DFT results

the gas-phase abstraction CoCl2 + CH3 → CoCl + CH3Cl | transition-state theory with Eckart tunneling on ωB97M-V//ωB97X-D3(BJ) (remark: not checked against measurements; part of the path wasn't followed, so the barrier may be higher) | base-10 logarithm of the limiting high-pressure rate constant k∞ in cm³ molecule⁻¹ s⁻¹ at 100 °C -14.9 | base-10 logarithm of the limiting high-pressure rate constant k∞ in cm³ molecule⁻¹ s⁻¹ at 200 °C -14.3 | base-10 logarithm of the limiting high-pressure rate constant k∞ in cm³ molecule⁻¹ s⁻¹ at 300 °C -14.0 | base-10 logarithm of the limiting high-pressure rate constant k∞ in cm³ molecule⁻¹ s⁻¹ at 400 °C -13.8
ordered In0.125Al0.875N (Cm), substitutional Ta on the Al site (Ta_Al), an ordered alloy, on the 4b site with 4 N neighbours at a mean 1.90 Å | hybrid DFT (HSE06) | zero-phonon transition energy for hole capture by the q = +1 defect 3.15 eV | relaxation energy for hole capture in charge state +1 0.89 eV | average vibrational quantum for hole capture by a center of charge +1 76 meV | lower bound on the HR factor for hole capture at charge +1 11.6 | classical barrier height Eb for nonradiative h⁺ capture at q = +1 1.44 eV | emission peak energy for radiative hole capture in charge state +1 2.26 eV
gaseous ethyldimethylamine (NEtMe2), C atom (bonded to 2 H, N and C), isolated molecule | RPBE ΔSCF on r2SCAN+rVV10 geometries | C 1s binding energy (referenced to the vacuum level, calibrated to one measured line) 291.16 eV | C 1s XPS peak shift in binding energy, referenced to C with 4 bonded H neighbours in CH4 vapour 0.32 eV
α-quartz SiO2 (P3221), interstitial Si, net spin 0 μB at charge +2 and 1 μB at charge +1, in a metastable form at charge +1 | DD-r2SCAN (remark: such values missed their lab check) | vertical transition energy for radiative electron capture, initial charge state +2 2.00 eV | E_abs for electron photoemission to the conduction band from q = +1 (vertical) 5.55 eV | classical (Franck-Condon) emission energy for radiative hole capture at charge +1 5.03 eV | Franck-Condon photoionization energy for hole release from charge +2 8.58 eV
iPr-dad adsorbed on Si-terminated CoSi2(111), iPr-dad: 1,4-diisopropyl-1,4-diazabutadiene | detailed balance with unit sticking on optB88-vdW//rev-vdW-DF2 (remark: the same calculation in rev-vdW-DF2 missed its lab check on binding energies) | log10(k_des/s⁻¹) at 200 °C -5.6 | log10(k_des/s⁻¹) at 300 °C -1.1 | log10(k_des/s⁻¹) at 400 °C 2.1
Si28B6P4O75 glass (a borophosphosilicate with Si, B and P in the atomic proportions 14:3:2), reaction Si-O + H2 → Si-H + H-O of one molecule with one Si-O bond, at the bond with the lowest transition state found | rev-vdW-DF2 on r2SCAN+rVV10 geometries (remark: barely checked against measurements; the glass is a bond-switching model; probably about 0.2 eV too low, to judge by coupled cluster on molecules; a higher saddle may lie on the way) | Ea (from the molecule's lowest state next to the bond) 1.42 eV
wurtzite gallium nitride (P6_3mc), Ga-on-N antisite (Ga_N), charge +3, spin 1/2, about Cs symmetry, nucleus: Ga with 3 N at 1.88 to 1.93 Å and 1 Ga at 2.38 Å, 2.38 Å from the atom with the most spin | hybrid DFT (HSE06) (remark: this charge is never the stable one; the isotropic part lacks core polarization) | ⁶⁹Ga A-tensor eigenvalue of least magnitude 58.6 MHz | gallium-69 hyperfine parameter along the principal axis of second-strongest coupling 58.9 MHz | largest-magnitude principal value of the ⁶⁹Ga hyperfine tensor 196 MHz
a-Al2O3 with an OH site density of 7.2 sites/nm², reaction O-H* + Hf(MeCp)2Me2 → O-Hf(MeCp)2Me* + CH4 (Hf(MeCp)2Me2 = dimethylbis(methylcyclopentadienyl)hafnium), 2.22 nm² cell | ωB97M-V//r2SCAN+rVV10 (remark: not checked against measurements; one patch of a glass that a learned potential made; the slab has a lower form) | E(adsorbed products) − E(separated reactants) -2.90 eV | overall reaction energy, separated reactants to separated products -2.63 eV | reaction energy for desorption of the gaseous product 0.27 eV
dissociation of SiIN(CH3)2* into SiN(CH3)2* and I* on Si-terminated hexagonal MoSi2(10-11) | harmonic transition-state theory on RPBE//rev-vdW-DF2 (remark: the saddle has no imaginary mode on a rigid slab) | log10(k1/s⁻¹), forward step, T = 200 °C 9.7 | log10(k1/s⁻¹), forward step, T = 300 °C 10.3 | log10(k1/s⁻¹), forward step, T = 400 °C 10.7
amorphous form of InGaZnO4, O atom (bonded to 2 Ga and 1 Zn at 1.84 to 1.93 Å), defect-free, quenched sample 2 | LAK on r2SCAN geometries (remark: such values missed their lab check; a learned potential made the glass) | ¹⁷O quadrupole coupling constant (C_Q) 3.94 MHz
Mo(110) + 0.9 O nm⁻² (terrace), etch step *Mo + *O → MoO(g) (the Mo is an adatom, and takes O from the terrace), 1.12 nm² cell | RPBE//r2SCAN+rVV10 (remark: not checked against measurements; a higher saddle may lie on the way; the open-shell product is less sure) | overall energy barrier, desorption included (largest energy rise from any state to any later state) 5.57 eV
Br⁻ + ScCl2⁺ ion-pair channel of gas-phase ScCl2Br under electron impact | r2SCAN-D4//ωB97X-D3(BJ) (remark: not checked against measurements) | 0 K thermochemical limit for the reaction 8.25 eV
cassiterite (tin dioxide), substitutional B on the Sn site (B_Sn) | G0W0@r2SCAN + r2SCAN relaxation energies (remark: the host's gap may be too narrow; the carriers probably lie mostly on the host's atoms; not converged with the cell's size; not checked against measurements) | (2+/3+) level relative to the valence band maximum 0.64 eV
gas-phase ion-pair formation e⁻ + InMe2(OAc) → InMe(OAc)⁺ + CH3⁻ + e⁻ | ωB97M-V//ωB97X-D3(BJ) (remark: not checked against measurements) | 0 K thermochemical limit for the reaction 9.22 eV
bcc tantalum, substitutional Pd atom (Pd_Ta) | DFT (r2SCAN) (remark: the same calculation in PBEsol missed its lab check) | V_rel -4.0 Å³ | rate of change of formation energy with (110) in-plane biaxial tensile strain 48 meV/% | formation energy change per unit tensile strain under [100] uniaxial stress 13 meV/%
Pca2_1 ZrO2 (010) slab in vacuum (6 cation layers), polar axis c, 2×1 cell, bare | r2SCAN+rVV10 (remark: the same calculation in HSE06 missed its lab check; the k-mesh can miss a band edge) | average bulk-referenced IP of the two surfaces 8.29 eV
4H-SiC (P63mc), interstitial C, 4H polytype, charge +1, spin 1/2, about C1 symmetry, nucleus: C with 1 C at 1.31 Å and 2 Si at 1.83 to 1.84 Å, part of the defect, 1.31 Å from the atom with the most spin | hybrid DFT (HSE06) | isotropic ¹³C hyperfine coupling constant 3.14 MHz | axial component b of the carbon-13 hyperfine tensor (A∥ = a + 2b) 30.4 MHz | site spin magnetisation (Voronoi-cell integration) 0.249 electrons | local s-channel spin population (PAW-sphere projection) 0.005 electrons | p-orbital spin population in the atom's PAW sphere 0.130 electrons
HfO2 (amorphous, 6.7 surface OH per nm²), intact adsorbed N2H4, coverage 0.84 per nm² | r2SCAN on r2SCAN+rVV10 geometries (remark: one small patch, and a learned potential made the glass) | vacuum-level shift upon adsorption (vs. the adsorbate-free surface) -0.28 eV
w-aluminum nitride, substitutional Mo on the Al site (Mo_Al), charge +3, no free-carrier scattering, averaged over directions | HSE06 (partly with r2SCAN force constants) + T-matrix and Boltzmann transport (remark: the same calculation in r2SCAN missed its lab check on dopants that give free carriers; the defect's scattering is probably a little low; from a small supercell, whose images affect the defect strongly) | κ_lat(300 K) at a defect concentration of 1×10¹⁷ cm⁻³ 339 W/(m K) | lattice thermal conductivity (LTC) with 1 × 10^18 defects/cm^3 at T = 300 K 328 W/(m K) | lattice thermal conductivity at 300 K for a defect concentration of 1 × 10¹⁹ cm⁻³ 261 W/(m K) | lattice thermal conductivity at 300 K for a defect concentration of 1 × 10²⁰ cm⁻³ 120 W/(m K) | phonon thermal conductivity at 300 K and a defect density of 1 × 10²¹ cm⁻³ 38.7 W/(m K)
(Si, Ti) co-doped monoclinic HfO2 (P21/c) with 3.12% Si and 3.12% Ti on the cation sites, stress-free, one quasi-random Hf30SiTiO64 cell | hybrid DFT (HSE06) (remark: not checked against measurements) | average high-frequency dielectric constant ε∞ 4.27
the second transition state in the aqueous cleavage of the Si-C bond of Si(OH)F2-CH3 (a cluster model of a low-k organosilicate) by HF2⁻, 3 further explicit waters, etchant at 1 mol/L, associative path; at this point: Si-F forms and H transfer | ωB97M-V/SMD//B3LYP-D4 | Wiberg bond index of the Si–C bond to the leaving group 0.73 | IAO charge on the central Si atom 1.87 e | IAO partial charge of the leaving carbon atom -0.93 e | Wiberg bond index of the forming Si–F bond 0.19
Ta substituting for Mo in an isolated 2H-MoS2 monolayer biaxially stretched by 2% | hybrid DFT (HSE06) (remark: not checked against measurements) | zero-charge formation energy from bcc Ta and bcc Mo metals -0.63 eV
rock salt GaN with Y on 50% of the cation sites, stress-free, one quasi-random Ga24Y24N48 cell | r2SCAN+rVV10 | V/N_cation 25.70 Å³
a-Si3N4 with 4.3 NH2/nm² and 4.3 NH/nm², reaction [C2F3O2]* + Ru(tmm)(CO)3 → [C2F3O2]Ru(tmm)(CO)2* + CO (Ru(tmm)(CO)3 = tricarbonyl(trimethylenemethane)ruthenium) at a full inhibitor layer of CF3COOH (bound by CF3COOH + NH2* → C2O2F3* + NH3; 3.4 per nm²), less one molecule per cell,, 1.16 nm² cell, gas at 10 Pa | transition-state theory on ωB97M-V//r2SCAN+rVV10 (remark: not checked against measurements; an unconfirmed saddle; its edge-sharing tetrahedra may be unusually reactive; one patch of a glass that a learned potential made; the separated products may be too high; the slab has a lower form; with estimated vibrations) | log10 of net reaction events per site per second at 150 °C, disregarding competing reactions -12.2 | log10 of net reaction events per site per second at 250 °C, disregarding competing reactions -9.9 | log10 of net reaction events per site per second at 350 °C, disregarding competing reactions -8.3
gas-phase reaction e + Sn(GeH3)Cl3 → GeH3⁺ + SnCl3 + 2e | ωB97M-V//ωB97X-D3(BJ) (remark: not checked against measurements) | 0 K thermochemical limit for the reaction 10.52 eV
polar Pca2₁ Hf0.5Zr0.5O2 containing Sc on 6.25% of cation sites together with compensating O-site vacancies on 1.56% of O sites, (001) film at +1% biaxial strain, one quasi-random Hf15Zr15Sc2O63 cell, single domain, axis 1 the long one and 3 along the polarization as counted from fluorite | DFT (r2SCAN) (remark: not checked against measurements) | C44 82 GPa | C55 73 GPa | C66 107 GPa
cubic boron arsenide, substitutional Ge on the B site (Ge_B), charge +1, atom: B with 4 As at 2.05 to 2.08 Å, 3.4 Å from the defect | PBEsol ΔSCF on r2SCAN geometries (remark: such values missed their lab check, which had only other elements) | B 1s core-level shift relative to the perfect crystal 0.43 eV
Sr-doped m-Hf0.5Zr0.5O2 (P21/c), 3.12 cat% Sr, with 1.56% compensating O vacancies, clamped to the polar phase's (111) plane at -1% biaxial strain, in its own lowest orientation, one quasi-random Zr16Hf15SrO63 cell | r2SCAN+rVV10 (remark: the monoclinic phase is strongly distorted) | average Born effective charge of Sr 2.67 e | average Born effective charge of Hf 5.19 e | average Born effective charge of Zr 5.27 e | average Born effective charge of O -2.62 e
zircon-type hafnium silicate, oxygen divacancy (V_O–V_O), charge +1, spin 1/2, about C2v symmetry, nucleus: O with 1 Si at 1.63 Å and 2 Hf at 2.14 to 2.22 Å, 3.51 Å from the atom with the most spin, mean of 4 alike | hybrid DFT (HSE06) | ¹⁷O principal hyperfine coupling constant (smallest in magnitude) -2.45 MHz | ¹⁷O principal hyperfine coupling constant (middle by magnitude) -2.51 MHz | principal component of A(¹⁷O) with the largest absolute value -7.35 MHz | core spin-polarisation contribution to A_iso(¹⁷O) 1.10 MHz
van der Waals stack of 3 GaS monolayers in AbbA-BccB-CaaC registry, sites lettered from the bottom, anions in capitals | r2SCAN+rVV10 (remark: not checked against measurements) | VBM energy at 0.10 of the way from Γ to K, with the vacuum level above the slab set to zero -6.053 eV | VBM weight on layer 1 from the bottom 24 % | VBM weight on layer 2 from the bottom 52 % | VBM weight on layer 3 from the bottom 25 % | energy of the conduction band bottom at M with the top-side vacuum level set to zero -3.870 eV | layer 1 character of the conduction-band minimum (bottom layer = 1) 23 %
gaseous SbI3, name: antimony triiodide | PBE0-D3(BJ)//ωB97X-D3(BJ) (remark: not checked against measurements) | IE_v 8.82 eV | adiabatic ionization potential with rearrangement of the cation 8.80 eV | EA (adiabatic) 2.27 eV
CH2NH* on Al-terminated Al3Ti(110) | RPBE//rev-vdW-DF2 (remark: the same calculation in rev-vdW-DF2 missed its lab check) | Ead (negative = bound) -0.81 eV | formation energy E_f with respect to gaseous CH4, NH3 and H2 1.64 eV